{"formula": "Ni at the Σ9 (221)[1-10] symmetric tilt grain boundary in bcc Mo", "case": "1.12 solute atoms per nm²", "xc": "RPBE", "remark": "the same calculation in r2SCAN missed its lab check", "lowest segregation energy E_seg,min with respect to the most stable solute site in bulk Mo (negative if bound) [eV]": -1.75}